Relaxed structures from a DFT study of OH adsorbed on Rh(111) precovered with 11.9 F per nm²

They can include metastable forms and reference structures, such as a clean host or a free molecule. Learned potentials proposed many of the starting structures, and made any amorphous part.

A slab (F12HORh64), relaxed in rev-vdW-DF2 with the first 32 atoms held:
78
Lattice="10.7803 0 0 -5.3901 9.336 0 0 0 22.5" pbc="T T F"
Rh 0 1.556 6
Rh 2.695 1.556 6
Rh 5.39 1.556 6
Rh 8.085 1.556 6
Rh -1.347 3.89 6
Rh 1.347 3.89 6
Rh 4.043 3.89 6
Rh 6.738 3.89 6
Rh -2.695 6.224 6
Rh 0 6.224 6
Rh 2.695 6.224 6
Rh 5.39 6.224 6
Rh -4.043 8.558 6
Rh -1.348 8.558 6
Rh 1.348 8.558 6
Rh 4.043 8.558 6
Rh 1.347 0.778 8.2
Rh 4.043 0.778 8.2
Rh 6.738 0.778 8.2
Rh 9.433 0.778 8.2
Rh 0 3.112 8.2
Rh 2.695 3.112 8.2
Rh 5.39 3.112 8.2
Rh 8.085 3.112 8.2
Rh -1.347 5.446 8.2
Rh 1.347 5.446 8.2
Rh 4.043 5.446 8.2
Rh 6.738 5.446 8.2
Rh -2.695 7.78 8.2
Rh 0 7.78 8.2
Rh 2.695 7.78 8.2
Rh 5.39 7.78 8.2
Rh 5.381 9.328 10.342
Rh 8.091 0.002 10.35
Rh 1.325 2.326 10.365
Rh 4.037 2.321 10.419
Rh 6.757 2.326 10.355
Rh 9.432 2.328 10.381
Rh -2.688 4.662 10.417
Rh -0.007 4.655 10.419
Rh 2.685 4.671 10.418
Rh 5.404 4.671 10.431
Rh -4.042 7.001 10.41
Rh -1.348 6.997 10.399
Rh 1.353 7.006 10.406
Rh 4.042 7.014 10.351
Rh -2.709 9.329 10.406
Rh 0.008 9.332 10.409
Rh -0.001 1.549 12.489
Rh 2.71 1.521 12.524
Rh 5.368 1.526 12.534
Rh 8.077 1.553 12.486
Rh 4.034 3.89 12.479
Rh 6.767 3.92 12.538
Rh -2.679 6.238 12.548
Rh 2.666 6.221 12.531
Rh 5.428 6.227 12.55
Rh -0.009 6.273 12.547
Rh -4.015 8.536 12.542
Rh 1.319 8.534 12.547
Rh -1.354 8.552 12.543
Rh 4.043 8.562 12.482
Rh 1.294 3.915 12.637
Rh -1.313 3.93 12.668
F 1.485 0.743 14.091
F 6.565 0.694 14.096
F 9.457 0.854 14.074
F 2.661 3.132 14.088
F 5.391 3.09 14.066
F 8.05 3.43 14.147
F 4.049 5.471 14.075
F 2.497 7.647 14.109
F 5.628 7.643 14.12
O 0.009 3.798 14.189
F -2.774 6.188 14.446
F -1.378 8.738 14.435
F 0.084 6.248 14.513
H 0.017 4.722 14.634

A slab (F12HORh64), relaxed in rev-vdW-DF2 with the first 32 atoms held:
78
Lattice="10.7803 0 0 -5.3901 9.336 0 0 0 22.5" pbc="T T F"
Rh 0 1.556 6
Rh 2.695 1.556 6
Rh 5.39 1.556 6
Rh 8.085 1.556 6
Rh -1.347 3.89 6
Rh 1.347 3.89 6
Rh 4.043 3.89 6
Rh 6.738 3.89 6
Rh -2.695 6.224 6
Rh 0 6.224 6
Rh 2.695 6.224 6
Rh 5.39 6.224 6
Rh -4.043 8.558 6
Rh -1.348 8.558 6
Rh 1.348 8.558 6
Rh 4.043 8.558 6
Rh 1.347 0.778 8.2
Rh 4.043 0.778 8.2
Rh 6.738 0.778 8.2
Rh 9.433 0.778 8.2
Rh 0 3.112 8.2
Rh 2.695 3.112 8.2
Rh 5.39 3.112 8.2
Rh 8.085 3.112 8.2
Rh -1.347 5.446 8.2
Rh 1.347 5.446 8.2
Rh 4.043 5.446 8.2
Rh 6.738 5.446 8.2
Rh -2.695 7.78 8.2
Rh 0 7.78 8.2
Rh 2.695 7.78 8.2
Rh 5.39 7.78 8.2
Rh 8.082 0.001 10.328
Rh 4.036 6.998 10.326
Rh 1.329 2.307 10.388
Rh 4.035 2.322 10.407
Rh 6.742 2.314 10.4
Rh 9.424 2.32 10.4
Rh -0.004 4.645 10.416
Rh -2.688 4.661 10.422
Rh 2.686 4.66 10.411
Rh 5.398 4.665 10.433
Rh -1.332 7.011 10.372
Rh 1.371 7.004 10.395
Rh 6.717 6.994 10.382
Rh -2.728 9.323 10.383
Rh -0.011 9.321 10.423
Rh 5.361 9.318 10.364
Rh 2.68 1.521 12.495
Rh -0.025 1.55 12.52
Rh 5.395 1.553 12.506
Rh 8.111 1.577 12.535
Rh 4.039 3.894 12.494
Rh -2.671 6.246 12.504
Rh 2.683 6.219 12.513
Rh 0.036 6.269 12.526
Rh -4.059 8.526 12.512
Rh 1.345 8.542 12.526
Rh 4.025 8.555 12.472
Rh 1.294 3.921 12.627
Rh 6.805 3.958 12.572
Rh 5.424 6.237 12.555
Rh -1.331 8.477 12.592
Rh -1.328 3.98 12.702
F 4.069 0.642 14.094
F 1.32 0.761 14.077
F 6.757 0.766 14.075
F 2.658 3.183 14.085
F 5.473 3.191 14.068
F 3.995 5.504 14.082
F 2.779 7.859 14.077
F 9.425 1.305 14.159
O 0.028 3.833 14.194
F -2.227 7.318 14.195
F 5.81 7.498 14.168
F 8.047 3.979 14.264
F 0.243 6.294 14.5
H 0.08 4.753 14.635

A slab (F12HORh64), relaxed in rev-vdW-DF2 with the first 32 atoms held:
78
Lattice="10.7803 0 0 -5.3901 9.336 0 0 0 22.5" pbc="T T F"
Rh 0 1.556 6
Rh 2.695 1.556 6
Rh 5.39 1.556 6
Rh 8.085 1.556 6
Rh -1.347 3.89 6
Rh 1.347 3.89 6
Rh 4.043 3.89 6
Rh 6.738 3.89 6
Rh -2.695 6.224 6
Rh 0 6.224 6
Rh 2.695 6.224 6
Rh 5.39 6.224 6
Rh -4.043 8.558 6
Rh -1.348 8.558 6
Rh 1.348 8.558 6
Rh 4.043 8.558 6
Rh 1.347 0.778 8.2
Rh 4.043 0.778 8.2
Rh 6.738 0.778 8.2
Rh 9.433 0.778 8.2
Rh 0 3.112 8.2
Rh 2.695 3.112 8.2
Rh 5.39 3.112 8.2
Rh 8.085 3.112 8.2
Rh -1.347 5.446 8.2
Rh 1.347 5.446 8.2
Rh 4.043 5.446 8.2
Rh 6.738 5.446 8.2
Rh -2.695 7.78 8.2
Rh 0 7.78 8.2
Rh 2.695 7.78 8.2
Rh 5.39 7.78 8.2
Rh 0 0.006 10.33
Rh -1.344 2.337 10.407
Rh 1.336 2.339 10.39
Rh 4.049 2.339 10.414
Rh 6.76 2.329 10.387
Rh -2.686 4.676 10.399
Rh -0.003 4.675 10.4
Rh 2.691 4.694 10.396
Rh 5.394 4.693 10.386
Rh -4.042 7.01 10.404
Rh -1.345 6.997 10.401
Rh 1.352 7.008 10.424
Rh 4.038 7.021 10.371
Rh -2.698 9.327 10.387
Rh 0.017 9.32 10.398
Rh 2.706 9.327 10.372
Rh 0.004 1.589 12.528
Rh 2.724 1.566 12.536
Rh 5.366 1.568 12.515
Rh 8.08 1.601 12.517
Rh 1.344 3.893 12.524
Rh 4.044 3.862 12.522
Rh 6.738 3.894 12.524
Rh -2.699 6.224 12.548
Rh 5.423 6.209 12.515
Rh -4.016 8.55 12.521
Rh -1.351 8.549 12.528
Rh 4.051 8.566 12.5
Rh -1.348 3.893 12.557
Rh -0.056 6.195 12.559
Rh 2.649 6.245 12.64
Rh 1.34 8.509 12.645
F 1.413 0.841 14.068
F 6.611 0.794 14.076
F 9.382 0.837 14.071
F 4.027 2.332 14.136
F 3.985 5.328 14.074
F 5.392 7.725 14.072
O 2.112 7.442 14.18
F -1.374 3.716 14.437
F 1.5 3.813 14.413
F 6.54 3.788 14.407
F -2.88 6.311 14.427
F -1.355 8.748 14.416
F -0.015 6.228 14.509
H 1.314 6.983 14.633

A slab (F12HORh64), relaxed in rev-vdW-DF2 with the first 32 atoms held:
78
Lattice="10.7803 0 0 -5.3901 9.336 0 0 0 22.5" pbc="T T F"
Rh 0 1.556 6
Rh 2.695 1.556 6
Rh 5.39 1.556 6
Rh 8.085 1.556 6
Rh -1.347 3.89 6
Rh 1.347 3.89 6
Rh 4.043 3.89 6
Rh 6.738 3.89 6
Rh -2.695 6.224 6
Rh 0 6.224 6
Rh 2.695 6.224 6
Rh 5.39 6.224 6
Rh -4.043 8.558 6
Rh -1.348 8.558 6
Rh 1.348 8.558 6
Rh 4.043 8.558 6
Rh 1.347 0.778 8.2
Rh 4.043 0.778 8.2
Rh 6.738 0.778 8.2
Rh 9.433 0.778 8.2
Rh 0 3.112 8.2
Rh 2.695 3.112 8.2
Rh 5.39 3.112 8.2
Rh 8.085 3.112 8.2
Rh -1.347 5.446 8.2
Rh 1.347 5.446 8.2
Rh 4.043 5.446 8.2
Rh 6.738 5.446 8.2
Rh -2.695 7.78 8.2
Rh 0 7.78 8.2
Rh 2.695 7.78 8.2
Rh 5.39 7.78 8.2
Rh 8.075 0.003 10.329
Rh 4.034 7.003 10.329
Rh 1.324 2.318 10.379
Rh 4.029 2.336 10.405
Rh 6.739 2.345 10.436
Rh 9.415 2.32 10.39
Rh 0.015 4.67 10.372
Rh 2.676 4.67 10.411
Rh 5.367 4.681 10.409
Rh 8.075 4.68 10.42
Rh -1.368 7.01 10.413
Rh 1.358 7.014 10.399
Rh 6.713 7.002 10.395
Rh -2.734 9.332 10.385
Rh -0.016 9.329 10.423
Rh 5.358 9.323 10.364
Rh 2.668 1.548 12.488
Rh -0.022 1.556 12.507
Rh 5.39 1.562 12.501
Rh -1.309 3.909 12.526
Rh 4.022 3.895 12.502
Rh 2.674 6.217 12.521
Rh 5.412 6.231 12.537
Rh 0.027 6.261 12.532
Rh -4.059 8.539 12.519
Rh 1.342 8.543 12.522
Rh 4.025 8.552 12.473
Rh 8.121 1.583 12.569
Rh 6.841 3.912 12.6
Rh -2.638 6.188 12.579
Rh -1.329 8.507 12.579
Rh 1.26 3.941 12.673
F 4.108 0.691 14.078
F 6.786 0.746 14.08
F 1.336 0.77 14.073
F 2.632 3.209 14.111
F 5.511 3.151 14.07
F 4.037 5.484 14.076
F 5.779 7.536 14.144
F 2.754 7.82 14.074
F 9.42 1.284 14.171
O -0.125 3.81 14.176
F -2.215 7.523 14.18
F 7.466 5.007 14.251
F 0.164 6.28 14.504
H -0.091 4.72 14.627
